{"compound": "corundum (aluminium oxide)", "system": "gallium–carbon defect pair (Ga_Al–C_Al), most stable configuration of each charge state", "method": "DFT-r2SCAN", "remark": "one charge would lose its carrier to a band; not checked against measurements", "(2+/3+) charge transition level above the VBM [eV]": -0.35, "pressure coefficient of the (+3/+2) charge transition level with respect to the valence band edge [meV/GPa]": -14, "pressure coefficient of EC − ε(+3/+2) [meV/GPa]": 63}
{"compound": "Si(100)-(2×1):H, one H per surface dimer atom", "system": "reaction Si-H* + Sb(NMe2)3 → Si-Sb(NMe2)2* + HNMe2 (ligand exchange on a hydrogen-ended surface), periodic surface cell, 1.18 nm²", "method": "transition-state theory on rev-vdW-DF2//r²SCAN+rVV10", "remark": "not checked against measurements", "lg(k/s⁻¹), adsorbed state → TS, at 100 °C": 6.9, "lg(k/s⁻¹), adsorbed state → TS, at 200 °C": 8.1, "lg(k/s⁻¹), adsorbed state → TS, at 300 °C": 8.9, "lg(k/s⁻¹), adsorbed state → TS, at 400 °C": 9.4}
{"compound": "clean Cu(110) surface after addition of 11.2 S/nm²", "system": "recoil ejection of S from the surface, S knocked outward at 0° to the surface normal, no atom higher, 4 S-Cu bonds to the substrate, 0.72 nm² supercell at 0 K", "method": "r²SCAN molecular dynamics", "remark": "not checked against measurements", "estimated final outward KE of ejected S following a recoil of 6.542 eV [eV]": 0.50, "estimated final outward KE of ejected S following a recoil of 7.999 eV [eV]": 2.16}
{"compound": "O(2×1)/Mo(110) with threefold-hollow adsorption at θ_O = 0.5", "system": "N atom (in C8H21N2Si; bonded to H, C and Si; donating an H bond to O) of reacted SiH2(NHtBu)2 (split into C8H21N2Si (on O) and H (on Mo)), coverage 0.55 × 10¹⁴ cm⁻²", "method": "r²SCAN+rVV10", "remark": "other products may be lower", "N–H bond length [Å]": 1.02, "N–C bond length [Å]": 1.51, "N–Si bond length [Å]": 1.75, "H···O hydrogen-bond length (as donor) [Å]": 2.20, "vertical offset Δz from the highest non-H atom of the pre-adsorption surface [Å]": 1.6}
{"compound": "the reaction CuI* + H* → Cu* + HI* on Al-terminated θ-CuAl2(001) precovered with 19.2 H per nm²", "system": "1.46 nm² cell", "method": "RPBE//rev-vdW-DF2", "remark": "the layer rearranges into a higher form than its reference, and a lower one may exist; the path's real top is probably higher; only an estimate, as no saddle converged", "activation energy Ea (reference: reactants adsorbed separately) [eV]": 1.72}
{"compound": "α-quartz SiO2(10-10) with 7.6 vicinal silanols per nm²", "system": "etch step (*O)SiF3 + HF(g) + NH3(g) → *OH + NH3(g) + SiF4(g) (HF breaking the last Si-O back bond, with NH3 as the proton's relay; once the site has reacted with 2 HF), supercell cross-section 1.31 nm²", "method": "transition-state theory on RPBE//r²SCAN+rVV10", "remark": "r2SCAN+rVV10 missed its lab check on barriers; a higher saddle may lie on the way; a proton is already shared or passed in the adsorbed state", "log₁₀[k(25 °C)/s⁻¹] for reaction from the adsorbed complex": -11.6, "log₁₀[k(250 °C)/s⁻¹] for reaction from the adsorbed complex": -1.1, "log₁₀[k(600 °C)/s⁻¹] for reaction from the adsorbed complex": 4.4}
{"compound": "HfO2", "space_group": "Pca21", "system": "vacancy of O next to interstitial H, charge -1, at a 4-fold site of O, C1 symmetry, local vibrational mode: the highest of 3", "method": "DFT-r2SCAN", "harmonic frequency ω [cm-1]": 1671, "harmonic wavenumber with deuterium substituted for the hydrogen atom of the defect [cm-1]": 1189}
{"compound": "aqueous cleavage of the Si-O bond of Si(SiH3)3-OH (a cluster model of silicon) by F⁻", "system": "microsolvated by 3 extra waters, 1 mol/L etchant, associative route", "method": "ωB97M-V/SMD//B3LYP-D4", "remark": "this method missed its lab check; the change with temperature is unreliable; rough, as its top isn't a saddle", "base-10 logarithm of the per-bond Eyring rate in s⁻¹ at 80 °C and an etchant concentration of 1 mol L⁻¹": -1.0}
{"compound": "reaction of Ir(CH2CHCH2)(CO)3(g) with 6 H2O(g) to give Ir(s), 3 CO2(g), 3 CO(g) and 17/2 H2(g)", "method": "CCSD(T) with measured sublimation enthalpies", "reaction enthalpy ΔH at T = 298 K [eV]": 3.55}
{"compound": "amorphous InGaZnO4 surface bearing 6.9 OH groups per nm²", "system": "reaction O-SiCl3* + H2O → O-SiCl2(OH)* + HCl (co-reactant's ligand exchange; following O-H* + SiCl4 → O-SiCl3* + HCl; the grafted Si is bonded to one O of the surface), periodic surface cell, 1.16 nm²", "method": "rev-vdW-DF2//r²SCAN+rVV10", "remark": "r2SCAN+rVV10 missed its lab check on barriers; a lower path may exist; one patch of a glass that a learned potential made", "activation energy with respect to the adsorbed reactant [eV]": 1.21, "energy of the transition state above the separated reactants [eV]": 0.46, "reverse activation barrier measured from the adsorbed final state [eV]": 0.97}
{"compound": "near-interface O vacancy in HfO2/GaAs(110)", "system": "depth 2.0 Å into a-HfO2 above interface 1, the upper GaAs(110) face, bonded to 3 Hf", "method": "DFT-HSE06", "remark": "one site in one model", "net spin moment, q = -1 [μB]": 1, "minimum hafnium–hafnium separation across the vacancy in the -1 charge state [Å]": 3.12, "Hirshfeld spin on the main spin-bearing atom, Hf, q = -1 [μB]": 0.44}
{"compound": "AlN", "space_group": "P63mc", "system": "Ga on Al's site at the perfect basal screw dislocation, Burgers vector 1/3⟨11-20⟩, line along ⟨11-20⟩, core structure: shuffle set, in the middle of a six-membered ring, one defect per 12.4 Å of line", "method": "DFT-r2SCAN", "remark": "this method missed its lab check in Si", "binding energy to the dislocation in charge state 0 (positive = attractive) [eV]": 0.24}
{"compound": "an As dangling bond (backed by two Ga and one As) near the interface of Al2O3 on As-terminated GaAs(001)", "system": "1.6 Å into the GaAs from interface 2, the lower As-terminated (001) face of GaAs against Al2O3, total charge +1, reaction: As-H + H in a bond of the channel → bare As + H2", "method": "HISS + transition-state theory with a kT/h prefactor", "remark": "one path at one site in one model; a route with other bond changes is lower; the bonds that change differ from those named; an end point may not be fully relaxed; not checked against measurements", "log10 of the ZPE-corrected forward rate constant in s⁻¹ at 125 °C": -16.5, "log10 of the ZPE-corrected forward rate constant in s⁻¹ at 400 °C": -4.3, "zero-point-corrected log10 of the reverse reaction rate in s⁻¹ at 125 °C": 1.4, "zero-point-corrected log10 of the reverse reaction rate in s⁻¹ at 400 °C": 6.3}
{"compound": "amorphous-phase SnO2", "system": "one triplet O2 molecule", "method": "transition-state theory on PBE0-D3(BJ) on r²SCAN+rVV10 geometries", "remark": "not checked against measurements; a learned potential made the glass; the search can miss sites where the gas takes an electron or reacts; uncertain by an order of magnitude or more; a real film may be far more permeable; in some cells the gas is partly an ion, which semilocal DFT favours, or some of the gas's spin passes to the glass, or a lower path may be missing, or what the saddle joins is unconfirmed, or the barrier is only a lower bound for its path, or the top is approximate, as no saddle converged, or one of the path's saddles is unconfirmed, so the barrier may be too low", "common logarithm of the infinite-dilution permeability in mol m⁻¹ s⁻¹ Pa⁻¹ at T = 25 °C (median of 5 supercells)": -89.3, "common logarithm of the infinite-dilution permeability in mol m⁻¹ s⁻¹ Pa⁻¹ at T = 200 °C (median of 5 supercells)": -62.3, "common logarithm of the infinite-dilution permeability in mol m⁻¹ s⁻¹ Pa⁻¹ at T = 400 °C (median of 5 supercells)": -48.5}
{"compound": "reactant complex of the gas-phase protolysis Al(CH3CH(CH3)O)(CH3)2 + CH3SH → Al(CH3CH(CH3)O)(CH3S)(CH3) + CH4", "system": "spin multiplicity 1", "method": "ωB97X-D3(BJ)", "d(Al–C) for the bond broken by the reaction [Å]": 1.96, "Mayer bond order of the Al–C bond broken in the reaction": 1.08, "d(H–S) for the bond broken by the reaction [Å]": 1.34, "Mayer bond order of the H–S bond broken in the reaction": 0.95, "aluminum–sulfur distance for the bond that the reaction forms [Å]": 2.52, "Mayer bond order for the aluminum–sulfur bond established in the course of the reaction": 0.43}
{"compound": "Fe_In-H complex near the a-HfO2/a-In2O3 interface", "system": "3.0 Å into the a-In2O3 from interface 1", "method": "TASK", "remark": "one site in one model; the glass itself may hold the carrier; includes a wider rearrangement of the stack; involves a charge at which the stack's own anions bond to each other; not checked against measurements", "(+4/+3) charge transition level above the a-In2O3 VBM [eV]": 0.67, "(+4/+2) charge transition level above the a-In2O3 VBM [eV]": 0.71, "(+3/+1) charge transition level above the a-In2O3 VBM [eV]": 0.75}
{"compound": "gaseous Ru(O)H", "system": "name: hydridooxoruthenium", "method": "binary-encounter-Bethe (BEB) theory on G0W0 levels//ωB97X-D3(BJ)", "remark": "not checked against measurements", "electron-impact TICS at 10 eV [Å²]": 0.152, "electron-impact TICS at 12 eV [Å²]": 0.661, "electron-impact TICS at 15 eV [Å²]": 1.83, "electron-impact TICS at 20 eV [Å²]": 3.68, "electron-impact TICS at 30 eV [Å²]": 5.95, "electron-impact TICS at 50 eV [Å²]": 7.74}
{"compound": "monoclinic ZrO2", "space_group": "P21/c", "system": "Ge migration by the interstitial mechanism, path: the lowest for long-range travel within one plane, charge 0", "method": "DFT-PBEsol", "remark": "a rival form or path lies close; not checked against measurements", "migration volume (positive if pressure raises the barrier) [Å3]": 11.8, "dE_m/dε for in-plane biaxial strain, (001) plane (ε > 0 in tension) [meV/%]": 157, "slope of the hopping barrier versus tensile strain for uniaxial loading along [100] [meV/%]": -4}
{"compound": "near-interface Ge dangling-bond defect backed by one Ge and two Si at SiO2 on relaxed Si0.75Ge0.25(001)", "system": "0.9 Å into the Si0.75Ge0.25 from interface 1, total charge 0, reaction: Ge• + H2 → Ge-H + H", "method": "HISS", "remark": "one path at one site in one model; an end point may not be fully relaxed; the same calculation in HSE06 missed its lab check", "reaction energy ΔEr with non-interacting reactants and non-interacting products [eV]": 1.19}
{"compound": "adsorbate-free Al (111) facet", "system": "surface Al atom (bonded to 9 Al, and to Si of the adsorbate; 0.2 Å above the adsorbate-free surface's top heavy atom) beside the adsorbed product of the step SiH4 → SiH3* + H*, coverage 0.91 × 10¹⁴ cm⁻²", "method": "r²SCAN ΔSCF on r²SCAN+rVV10 geometries", "remark": "its lab check passed, but had no case like this; the product may have lower forms", "Al 2p3/2 BE (vs. EF, one-point calibration to experiment) [eV]": 72.43, "Al 2p3/2 BE shift from the substrate signal [eV]": -0.22, "initial-state contribution to the Al 2p3/2 core-level shift relative to the substrate peak [eV]": -0.24, "final-state component of the Al 2p3/2 CLS (referenced to the substrate line) [eV]": 0.02}
{"compound": "polar orthorhombic (Pca21) ZrO2 with Ga on 6.25% of the cation sites and compensating vacancies on 1.56% of the O sites", "system": "clamped to the polar phase's (111) plane at 0% biaxial strain, in its own lowest orientation, one quasi-random Zr30Ga2O63 cell", "method": "r²SCAN+rVV10", "average AIM (Bader) charge of Ga [e]": 2.01, "average AIM (Bader) charge of Zr [e]": 2.69, "average AIM (Bader) charge of O [e]": -1.34}
{"compound": "V_O–Cl complex near the a-HfO2/a-InGaZnO4 interface", "system": "5.7 Å into the a-HfO2 from interface 1", "method": "DFT-HSE06", "remark": "one site in one model; a lower structure may be missing; the passivant doesn't stay bonded at the defect; includes a wider rearrangement of the stack; its depth differs with its charge; not checked against measurements", "reaction energy of passivation with Cl2 as the atomic reservoir, EF at midgap of amorphous InGaZnO4 (negative if exothermic) [eV]": -0.05, "passivation energy relative to HCl less 1/2 H2, EF at midgap of amorphous InGaZnO4 (negative if exothermic) [eV]": 0.93}
{"compound": "initially bare β-Si3N4(10-10), then modified (added HF: 0.8 per nm²)", "system": "recoil ejection of NH from the surface, kick along the outward normal to the group NH as a whole, which has 2 N-Si bonds to the surface and whose N lies 2.06 Å below the highest atom, 1.32 nm² cell at 0 K, one trajectory after a recoil of 9.198 eV", "method": "r²SCAN molecular dynamics", "m(NH) within the atomic spheres at t = 5.15 fs [μB]": 0.00, "m(NH) within the atomic spheres at t = 11.48 fs [μB]": 0.00, "m(NH) within the atomic spheres at t = 21.35 fs [μB]": 0.19, "m(NH) within the atomic spheres at t = 34.05 fs [μB]": 1.12, "m(NH) within the atomic spheres at t = 51.27 fs [μB]": 1.27, "m(NH) within the atomic spheres at t = 71.26 fs [μB]": 1.26}
{"compound": "AlCl3 on NiAl(110) with mixed Al/Ni termination and an iPr-dad precoverage of 1.2 per nm²", "system": "1.64 nm² cell, iPr-dad: 1,4-diisopropyl-1,4-diazabutadiene", "method": "rev-vdW-DF2", "remark": "this method missed its lab check on clean surfaces", "adsorption energy E_ads (negative = bound) [eV]": -2.08}
{"compound": "Si3≡C• adatom over a second-layer C near the polar-face nitrided SiO2/4H-SiC interface", "system": "0.5 Å into the amorphous SiO2 from interface 1, the Si face, (0001), of 4H-SiC against nitrided SiO2, total charge 0, reaction: C-H → bare C + H in a nearby bond", "method": "DFT-r2SCAN", "remark": "one path at one site in one model; more than one step, with one saddle converged; a lower spin state wasn't relaxed; the same calculation in HSE06 missed its lab check", "forward reaction barrier [eV]": 5.02}
{"compound": "V_O–N complex near the a-ZrO2/a-Al2O3 interface", "system": "0.1 Å into the a-Al2O3 from interface 1", "method": "HISS", "remark": "one site in one model; the defect moves or rebonds away from this site; a lower structure may be missing; includes a wider rearrangement of the stack; its depth differs with its charge; not checked against measurements", "energy gain on capture of a free N atom (positive if bound) without change of the charge state +2 [eV]": 0.71}
{"compound": "pristine β-Ga2O3(010)", "system": "etch step CH3F(g) → CH3 (on 1 O) + F (on 2 Ga), with the surface's Ga-O parted (CH3F breaking its C-F bond), supercell cross-section 1.37 nm²", "method": "rev-vdW-DF2//r²SCAN+rVV10", "remark": "not checked against measurements; the surface is metastable, as it has a lower form", "reaction barrier measured from the adsorbed initial state [eV]": 1.36, "ΔETS vs. isolated reactants [eV]": 0.66, "reverse activation barrier [eV]": 2.54}
{"compound": "the reaction Al(CH3)ClF* → Al(CH3)F* + Cl* on Al-terminated D023-ZrAl3(110)", "method": "RPBE//rev-vdW-DF2", "intrinsic activation energy of the surface step, from the adsorbed reactant [eV]": 0.13, "transition-state level on the energy profile, with the gas-phase reactant as zero [eV]": -1.14}
{"compound": "reaction ZrCp2Cl2* + Si* → ZrCp2Cl* + SiCl* on Si-terminated ZrSi2(021) (axes c < a < b)", "method": "RPBE//rev-vdW-DF2", "remark": "this method puts whole depositions too far uphill", "reaction energy E_rxn, non-interacting separate adsorbates [eV]": -0.36}
{"compound": "rock salt-type Al0.67Sc0.33N:Ca,Hf (8.33% Ca, 8.33% Hf, relative to all cations)", "system": "cell and ions relaxed to zero stress, single Al24Sc16Hf4Ca4N48 SQS cell", "method": "r²SCAN+rVV10", "remark": "not checked against measurements", "unit-cell parameter a [Å]": 4.337}
{"compound": "thermal atomic layer deposition of rhodium on the Rh(111) surface from Rh(Me-amd)(CO)2 and CH3OH", "system": "doses: 10 Pa for 2 s then 100 Pa for 10 s, with 5 s purges, Me-amd: N,N'-dimethylacetamidinate", "method": "a mean-field microkinetic model on RPBE//rev-vdW-DF2 (worse than guessing on published processes)", "remark": "this model missed its lab check; the model has no sink for the precursor's carbon, so any that stays limits growth; unlimited, CVD-like growth from an endless supply of gas, with solid C favoured; not yet steady", "net Rh gain per ALD cycle at a substrate temperature of 400 °C [atoms/nm²]": 1.4}
{"compound": "a-Ga-Zn-O (cation ratio Ga:Zn = 1:2)", "system": "Ga atom (bonded to 4 O; 3.33 Å from the defect) at interstitial H (charge -1; as a hydroxyl; nearest metals Zn at 2.4 Å, Zn at 2.6 Å, Zn at 2.6 Å, Zn at 2.6 Å and Zn at 2.7 Å)", "method": "HSE06 on r²SCAN geometries", "remark": "such values missed their lab check; a learned potential made the glass; metals trap two of the electrons, and in HSE06 such forms are almost never as stable as charge +1; includes a lasting rearrangement of the glass", "⁷¹Ga quadrupolar coupling constant C_Q [MHz]": 12.2}